Computed values

Compound & Symmetry & System & Theory & Remark & Result \\
\hline
Mo(CO)₆ on the chlorinated rutile TiO₂(110) surface carrying 2.6 terminal and 2.6 bridging Cl atoms per nm² & - & coverage 0.87 per nm², intact & r2SCAN+rVV10 & - & net Bader charge on the adsorbate 0.02 e; vacuum level shift on adsorption -0.53 eV \\
one Sr atom on free-standing monolayer 1H-MoSe2 with two neighbouring empty Se columns & - & at the transition state for passing through & r2SCAN+rVV10 & - & deformation energy of the sheet 1.08 eV \\
Si/Ti-terminated Ti$_5$Si$_3$(0001) with adsorbed CH$_3$CHCH$_2$ & - & - & detailed balance with unit sticking on RPBE//rev-vdW-DF2 & the same calculation in rev-vdW-DF2 missed its lab check on binding energies; the program warned about an electronic state & log10 of the desorption rate constant in s⁻¹ (200 °C) 8.6; log10 of the desorption rate constant in s⁻¹ (300 °C) 10.1; log10 of the desorption rate constant in s⁻¹ (400 °C) 11.2 \\
gaseous W(CO)4(NCMe) & - & name: (acetonitrile)tetracarbonyltungsten & B2GP-PLYP-D3(BJ)//ωB97X-D3(BJ) & not checked against measurements & vertical ionization energy 7.98 eV; adiabatic ionization energy 7.24 eV; vertical electron affinity 0.79 eV; anion vertical detachment energy 2.06 eV \\
H interstitial near the SiO$_2$/GaN(1$\bar{1}$00) interface & - & d = 0.1 Å from interface 1 into a-SiO$_2$, bonding: 1 O (q = +1), 1 Si (q = -1) & HSE06 hybrid DFT & one site in one model; its depth differs with its charge; this method missed its lab check & transition level above valence band of GaN (+1/-1) 2.97 eV; transition level below conduction band of GaN (+1/-1) 0.24 eV; transition level above valence band of amorphous SiO2 (+1/-1) 3.86 eV; transition level below conduction band of amorphous SiO2 (+1/-1) 3.61 eV \\
hexagonal La$_2$O$_3$ & - & substitutional vanadium on the La site, μ$_{tot}$(q = -1) = 3 μB, μ$_{tot}$(q = -2) = 4 μB, q = -1 in a metastable atomic configuration & DD-r2SCAN & it has rearranged away from the named sites; the host also self-traps holes; such values missed their lab check & vertical emission energy if radiative (hole capture at charge -2) 3.99 eV \\
Al(N(CH3)2)2Cp adsorbed on Al/Cu-terminated η2-CuAl(001) (axes b < c < a) & - & - & detailed balance with unit sticking on r2SCAN+rVV10//rev-vdW-DF2 & the same calculation in rev-vdW-DF2 missed its lab check on binding energies; an adsorbate's ring lies on the surface, and has nearly left its metal & log10 of the desorption rate constant in s⁻¹ (200 °C) -13.1; log10 of the desorption rate constant in s⁻¹ (300 °C) -6.9; log10 of the desorption rate constant in s⁻¹ (400 °C) -2.6 \\
elementary step Ti(CH$_3$)Cl$_3$* + AlH$_2$* → Ti(CH$_3$)Cl$_2$* + AlH$_2$Cl* on Al-terminated Al$_3$Ti(110) & - & - & r2SCAN+rVV10//rev-vdW-DF2 & this method puts whole depositions too far uphill; may include the slab's own magnetism & reaction energy (each species adsorbed separately) -0.07 eV \\
rearranged a-Si$_3$N$_4$ slab with NH$_2$ and NH species & - & one impact of a neutral 5 eV H atom, incident along the normal, aimed at a point 0.1 Å from the highest Si atom, on a line that passes 0.60 Å from H 0.7 Å above the top and 0.66 Å from N at the top, slab at 0 K, at the moment of the greatest force on the projectile & PBEsol on r2SCAN geometries & not checked against measurements; one trajectory, not a mean; a learned potential made the glass & potential energy (relative to the slab at rest and the projectile far away) 2.00 eV \\
the aqueous cleavage of the Sn-O bond of Sn(OH)3-OGa(OH)2(H2O) (a cluster model of an oxide of In, Ga, Zn or Sn, such as IGZO or ITO) by HF with H3O⁺ & - & 3 further explicit waters, etchant at 1 mol/L, its parts already together, a path on which the metal first binds the new group & PBE0-D3(BJ)/SMD//B3LYP-D4 & this method missed its lab check; the change with temperature is unreliable; the metal has fewer neighbors than in many solids, so may react far more easily than its film; the metal may hold too few waters; ωB97M-V's barriers on metals are below measured ones; forms with a further bridge, which can be much lower, were left out & log10 of the Eyring rate per bond in s⁻¹ (80 °C, 1 mol/L of preassociated etchant) 4.9 \\
monoclinic ZrO$_2$ & P2$_1$/c & substitutional Ni on the Zr site, charge -1, spin 1/2, about C1 symmetry, nucleus: Ni with 6 O at 1.86 to 2.19 Å, part of the defect and with the most spin & DD-PBE0 on HSE06 geometries & transition-metal guests' couplings missed their lab check; much of the isotropic part may be the PAW potential's error; the orbital term is left out, and may be large & isotropic ⁶¹Ni hyperfine coupling a 37.2 MHz \\
Ga$_2$O$_3$ with an amorphous structure & - & O atom (bonded to 3 Ga; 3.86 Å from the defect) at interstitial H (charge +1; as a hydroxyl; nearest metals Ga at 2.3 Å, Ga at 2.6 Å, Ga at 2.7 Å, Ga at 2.7 Å and Ga at 2.9 Å) & LAK on r2SCAN geometries & such values missed their lab check; a learned potential made the glass & quadrupole coupling C_Q of ¹⁷O 4.59 MHz \\
Pd at the coincidence interface of Mo(110) with bcc Ta(110) & - & one solute atom per 0.63 nm², matched at 9:8 surface cells, rotated by 19.5°, Ta strained by 1.1% and 1.1% & r2SCAN meta-GGA & not checked against measurements; an idealized interface, with no sites tried inside the Ta; an atom of the conductor has entered the other material & free-surface segregation energy from a substitutional site in bulk Mo (negative if bound) (solute on the Ta fracture surface) -3.11 eV \\
reaction Mo(PhEt)2* → Mo(PhEt)* + PhEt* on Mo(110) precovered with 4.6 NH per nm² & - & 1.75 nm² cell, PhEt: ethylbenzene & harmonic transition-state theory on rev-vdW-DF2 & this method missed its lab check on clean surfaces' barriers; the path may rise further; any barrier to entering the layer is left out; only an estimate, as no saddle converged; may be too fast, as any rise to the separated fragments isn't counted & log10 of the reaction probability per collision from the gas (300 °C, if the layer doesn't block it) -3.1 \\
Cu$_3$Al intermetallic & Pmmn & free-standing (100) nanofilm (thickness 0.63 nm), 3-layer slab, cell setting with a shorter than b & r2SCAN meta-GGA & not checked against measurements & excess energy over the bulk crystal (0 K) 0.355 eV/atom; excess energy per nominal surface area (0 K) 1.48 J/m² \\
monoclinic HfO$_2$ & P2$_1$/c & substitutional C on the O site adjacent to substitutional Y on the Hf site, charge +2, at a 3-fold site of O, C1 symmetry, local vibrational mode: the 2nd highest of 2, mainly a stretch of O-C & HSE06 at r2SCAN's lattice & its lab check passed, but had no case like this & harmonic wavenumber 965 cm-1 \\
an extra W atom in hydrogenated amorphous silicon, with 10% H & - & charge 0, mean over cells' lowest sites & r2SCAN meta-GGA & a learned potential made the glass & net spin moment 0.0 μB \\
uncovered (111) face of copper & - & surface Cu atom (bonded to 9 Cu, and to Ta of the adsorbate; 0.1 Å below the adsorbate-free surface's top heavy atom) beside the adsorbed product of the step TaCl5 → TaCl4* + Cl*, adsorbed at an areal density of 1.14/nm² & r2SCAN ΔSCF on r2SCAN+rVV10 geometries & its lab check passed, but had no case like this; the product may have lower forms & core-level Cu 2p3/2 binding energy (from the Fermi level, calibrated to one measured line) 933.22 eV; core-level Cu 2p3/2 binding-energy shift (relative to the substrate's own line) 0.42 eV; initial-state part of the Cu 2p3/2 shift (relative to the substrate's own line) 0.85 eV; final-state (screening) part of the Cu 2p3/2 shift (relative to the substrate's own line) -0.43 eV \\
bare InP(110) & - & etch step *InCl + Cl2(g) → *InCl-Cl + Cl (on 1 P), where Cl is shared with In (Cl2 splitting its Cl-Cl bond; once the site has reacted with 1 Cl2), 1.47 nm² cell & ωB97M-V//r2SCAN+rVV10 & not checked against measurements; a barrierless path may exist; a higher saddle may lie on the way; a lower path may exist; the saddle covers only a later part of the step; the saddle covers only part of the step & reverse barrier 0.08 eV \\
P adatom on Al-terminated NiAl(100) & - & - & r2SCAN+rVV10//rev-vdW-DF2 & the same calculation in rev-vdW-DF2 missed its lab check & formation energy (against PH3(g) and H2(g)) -2.14 eV \\
amorphous In-Ga-O with In:Ga = 2:1 & - & O atom (bonded to 4 In; to 3 In without the defect; 3.45 Å from the defect) at interstitial H (charge -1; as a hydroxyl; nearest metals Ga at 2.4 Å, In at 2.6 Å, Ga at 2.8 Å, In at 3.0 Å and In at 3.1 Å) & LAK on r2SCAN geometries & such values missed their lab check; a learned potential made the glass; metals trap two of the electrons, and in HSE06 such forms are almost never as stable as charge +1 & quadrupole coupling C_Q of ¹⁷O 2.42 MHz \\
surface obtained by adding 4.7 H atoms per nm² to bare W(110) & - & recoil ejection of W from the surface, θ = 0° kick along the outward normal to W, anchored by 10 W-W and 2 W-H bonds, 1.11 Å below the highest atom, 0.85 nm² cell, 0 K & RPBE on r2SCAN geometries & the same calculation in r2SCAN missed its lab check on differences between elements' cohesive energies; the free atom's calculated spin isn't the real one's & frozen-atom removal energy (to take neutral W far away with every atom frozen) 9.59 eV \\
magnesium cadmium telluride Mg$_3$CdTe$_4$ & P$\bar{4}$3m & substitutional Sb on the Te site, ordered alloy & G0W0@r2SCAN + r2SCAN+rVV10 relaxation energies & spin-orbit coupling matters here, and is left out; a charge may not be stable; the host's gap may be too narrow; not converged with the cell's size; not checked against measurements & transition level above valence band (+3/+2) 0.39 eV; transition level above valence band (+2/+1) 0.30 eV; transition level above valence band (+1/0) 0.80 eV \\
amorphous In-Ga-Zn oxide (In:Ga:Zn = 1:4:1) & - & O atom (bonded to 1 In, 2 Ga and 1 Zn; 2.63 Å from the defect) at interstitial H (charge -1; as H on metal; nearest metals In at 1.7 Å, Ga at 2.6 Å, In at 2.7 Å, Ga at 2.8 Å and Zn at 2.8 Å) & r2SCAN meta-GGA & such values missed their lab check; a learned potential made the glass; usually not the lowest form at this charge; the sign means little, as η is near 1 & quadrupole coupling C_Q of ¹⁷O 3.00 MHz; field-gradient asymmetry η 0.99 \\